Computed values

Calculations on Fe₂Al(110) (I4₁/amd) (7.6 Å film) with r2SCAN yield an E_vac − EF of 4.00 eV.
Calculations on Ti₂Pd₂Sn (R-3m) with PBEsol yield an E_f of -0.56 eV/atom.
With r2SCAN, we obtain for InVO₄ (I4₁/a) a c44 of 32.02 GPa, a Hill-averaged Poisson ratio of 0.382, a polycrystalline longitudinal elastic wave velocity vl of 6.216 km s⁻¹, a transverse sound velocity vt of the polycrystalline aggregate of 2.718 km s⁻¹ and a Debye temperature from elastic constants of 410.9 K.
Calculations on InAl₃P₃Sb (Pm) with PBEsol yield a volume per atom of 23.6 A^3/atom.
With SG4, we obtain for Sn substituting for Pt in Ca2PtNiN (P4/mmm) (1 in 6) a density of states within about 0.4 eV of the Fermi energy of 0.481 states/eV per atom.
With r2SCAN+D3(BJ), we obtain for Ga₈Te₃Se₃S₂ (Cm) a cell parameter a of 33.55 Å, a b of 3.842 Å and a lattice parameter c of 6.617 Å.
With SOGGA, we obtain for a substitutional silver impurity at the palladium site (site 4 of 4) in YPd₉In₂ (P4/mmm) (1 in 18) (remark: doubtful: it includes the strain energy of another functional's geometry) a substitution energy E_sub of 0.20 eV.
With vdW-DF-C09, we obtain for Ge substituting for As (6-fold site) in BaAs2O6 (C2/c) (1 in 8) a calculated max. energy gap near EF of 3.381 eV and a calculated gap between the highest occupied and lowest unoccupied levels of 0.000 eV.
With r2SCAN+SOC, we obtain for a substitutional lanthanum impurity at the strontium site (4-fold site) in Sr₅Ag₃ (Fmmm) (1 in 20) a density of states within about 0.4 eV of the Fermi energy of 0.728 states/eV per atom.
With PBEsol+U, we obtain for a substitutional bromine impurity at the oxygen site (site 1 of 3) in Mg₃V₂O₈ (Cmce) (1 in 16) a net spin magnetization integrated over the cell of 1 μB and a largest local spin magnetic moment μ_spin of 0.979 μB.
Calculations on SrAu₂SnS₄ (I222) with r2SCAN yield a hole effective mass (harmonic mean over directions) of 0.674 m0.
With LDA, we obtain for Zn substituting for Al (6-fold site) in Y3Ag2Al7 (C2/m) (1 in 21) a density of states within about 0.4 eV of the Fermi energy of 0.398 states/eV per atom.
With PET-OMat-S (machine-learned potential), we obtain for a neutral Sn vacancy in Fe6AlSn (P4/mmm) (32-atom cell, from the pure elements) a ΔEf of 1.52 eV.
With PBEsol, we obtain for Ag₃La₂GaO₆ (C2/m) an E_f of -1.80 eV/atom.
With LDA, we obtain for a substitutional calcium impurity at the rubidium site in Rb₂HfF₆ (P-3m1) (1 in 6) (remark: doubtful: it includes the strain energy of another functional's geometry) a substitution energy E_sub of 0.94 eV.
Calculations on a 2D slab of NiI₃ (R-3) (2 layers) with LDA (remark: doubtful: the cells may differ in a second way, such as a distortion that only some of them made, so their differences needn't come from the stated change) yield a density of states within about 0.2 eV of the Fermi energy of 0.983 states/eV per atom.
With r2SCAN+rVV10, we obtain for Co₃PtAl₄ (R3) a volume per atom of 12.6 A^3/atom.
Calculations on a neutral tungsten antisite on the tantalum site (site 2 of 3) in Ta₅W₃ (P4/mmm) (32-atom cell, Ta-rich) with WC (remark: doubtful: it includes the strain energy of another functional's geometry) yield a ΔEf of 0.12 eV.
With BLYP, we obtain for the (110) surface of SrPbSe2 (P4/mmm) (9.2 Å film) an E_vac − E_CBM of 2.81 eV.
Calculations on In substituting for Y in YCuSe2 (P21/c) (1 in 8) with HSE06 yield a calculated max. energy gap near EF of 1.256 eV and a calculated gap between the highest occupied and lowest unoccupied levels of 1.256 eV.
With PBEsol, we obtain for a substitutional gold impurity at the ruthenium site in Ta₃Ru (P4/mmm) (1 in 8) a substitution energy E_sub of 1.47 eV.
With HSE06, we obtain for ScRu₂Ge₂ (I4/mmm) a density of states within about 0.4 eV of the Fermi energy of 0.347 states/eV per atom, a Voigt–Reuss–Hill shear modulus of 54.35 GPa, an aggregate Young's modulus Y (VRH) of 146.6 GPa, a c11 of 249.3 GPa, a c12 of 132.0 GPa and a c13 of 111.2 GPa.
With PBE0, we obtain for CdInSbSe (R3m) a calculated max. energy gap near EF of 1.162 eV and a calculated gap between the highest occupied and lowest unoccupied levels of 1.162 eV.
With vdW-DF2, we obtain for the neutral copper vacancy (site 2 of 3) in RhPd₄Cu₅ (P4/mmm) (40-atom cell, from the pure elements) (remark: doubtful: it includes the strain energy of another functional's geometry) a ΔEf of -0.02 eV.